When HfZr₂N₃ in P3̄m1 (+0.75% uniaxial strain along [0001]) is calculated with DFT (PBEsol), the density of states within about 0.2 eV of the Fermi level is 0.309 states/eV per atom.

When RhCoPd₂ in C2/m is calculated with DFT (PBEsol), the density of states within about 0.2 eV of the Fermi level is 1.327 states/eV per atom, the mean Fermi velocity is 2.899 10⁵ m/s, the spin polarisation near the Fermi level is -32.06 % and the largest spin moment on one atom is 2.040 μB.

We ran DFT (PBE) on SrZrGa2Pb2 in Amm2 and found that its density of states within about 0.2 eV of the Fermi level is 0.526 states/eV per atom.

We ran r2SCAN+rVV10 on TiPtS2Se2 in C2/m (on the lattice of SnPtS2Se2) and found that its density of states within about 0.2 eV of the Fermi level is 0.236 states/eV per atom.

When CuZnO₂ in R3̄m (at 12 GPa) is calculated with DFT (PBE), the density of states within about 0.2 eV of the Fermi level is 0.511 states/eV per atom, the mean Fermi velocity is 2.311 10⁵ m/s, the spin polarisation near the Fermi level is -100 % and the largest spin moment on one atom is 0.642 μB.

When ScCoH₂ in Pmmm is calculated with DFT (r2SCAN), the density of states within about 0.2 eV of the Fermi level is 0.433 states/eV per atom, the mean Fermi velocity is 3.766 10⁵ m/s, the spin polarisation near the Fermi level is 20.38 % and the largest spin moment on one atom is 0.707 μB.

When YPbNI₂ in P6̄m2 is calculated with rVV10 (remark: doubtful), the density of states within about 0.2 eV of the Fermi level is 0.247 states/eV per atom.

When Ta₃NbWMo₃ in Cmm2 (+1% biaxial strain in the (001) plane, other dimensions held) is calculated with r2SCAN+rVV10, the density of states within about 0.2 eV of the Fermi level is 0.722 states/eV per atom.

When Hf6CN3 in Pm (+0.75% biaxial strain in the (100) plane) is calculated with DFT (r2SCAN), the density of states within about 0.2 eV of the Fermi level is 0.374 states/eV per atom and the mean in-plane stress, positive in tension is 3.693 GPa.

When GaAlAsSb in C2/m is calculated with WC, the density of states within about 0.2 eV of the Fermi level is 0.344 states/eV per atom and the mean Fermi velocity is 10.84 10⁵ m/s.

We ran DFT (PBE) on KLaNb₂O₆ in P4/mmm (-1% biaxial strain in the (100) plane) and found that its density of states within about 0.2 eV of the Fermi level is 0.280 states/eV per atom, its energy relative to the unstrained cell is 3.481 meV/atom and its mean in-plane stress, positive in tension is -4.114 GPa.

When Ti₂NbN₂ in R3m is calculated with DFT (r2SCAN), the density of states within about 0.2 eV of the Fermi level is 0.390 states/eV per atom.

We ran DFT (PBEsol) on Ni₃AuCu₂Sn₂ in Pm (+2.4% biaxial strain in the (001) plane, other dimensions held) and found that its density of states within about 0.2 eV of the Fermi level is 0.558 states/eV per atom, its energy relative to the unstrained cell is 15.95 meV/atom and its mean in-plane stress, positive in tension is 7.310 GPa.

We ran DFT (LDA) on L12 NbRh₃ (at 7.5 GPa) and found that its density of states within about 0.2 eV of the Fermi level is 0.531 states/eV per atom and its mean Fermi velocity is 5.527 10⁵ m/s.

We ran MS2 on TaIrCo₂ in P4/mmm and found that its density of states within about 0.2 eV of the Fermi level is 0.491 states/eV per atom and its mean Fermi velocity is 3.821 10⁵ m/s.

When Ni3CuAl4 in P4/mmm (-1.5% uniaxial strain along [001]) is calculated with DFT (PBEsol), the density of states within about 0.2 eV of the Fermi level is 0.312 states/eV per atom, the energy relative to the unstrained cell is 1.473 meV/atom and the uniaxial stress, positive in tension is -2.059 GPa.

When CsCl-type CdAg is calculated with RPBE, the density of states within about 0.2 eV of the Fermi level is 0.273 states/eV per atom, the mean Fermi velocity is 14.26 10⁵ m/s, the shear modulus (Hill average) is 14.68 GPa, the Young's modulus (Hill average) is 40.74 GPa, the elastic constant C11 is 63.34 GPa and the elastic constant C12 is 59.04 GPa.

When a 2D sheet of vanadium disulfide is calculated with DFT (PBEsol), the density of states within about 0.2 eV of the Fermi level is 0.555 states/eV per atom, the spin polarisation near the Fermi level is -11.41 % and the largest spin moment on one atom is 0.684 μB.

We ran DFT (LDA) on Au2CdGeO4 in P-3m1 and found that its density of states within about 0.2 eV of the Fermi level is 0.558 states/eV per atom.

When TaVN2 in P-6m2 (at 6 GPa) is calculated with SCAN, the density of states within about 0.2 eV of the Fermi level is 0.063 states/eV per atom.

When Co₃PtGeSi₃ in R3 is calculated with DFT (LDA), the density of states within about 0.2 eV of the Fermi level is 0.458 states/eV per atom.

When Ge2VSbTe5 in P3m1 (-1.6% biaxial strain in the (0001) plane) is calculated with DFT (LDA), the density of states within about 0.2 eV of the Fermi level is 0.467 states/eV per atom, the spin polarisation near the Fermi level is 91.75 % and the largest spin moment on one atom is 1.943 μB.

When AlSn in R-3m is calculated with DFT (PBE), the density of states within about 0.2 eV of the Fermi level is 0.489 states/eV per atom, the mean Fermi velocity is 13.67 10⁵ m/s and the energy relative to the C2/m structure is 51.67 meV/atom.

When CaLa₂Sc in P3̄m1 is calculated with optB88-vdW, the density of states within about 0.2 eV of the Fermi level is 1.372 states/eV per atom and the mean Fermi velocity is 1.888 10⁵ m/s.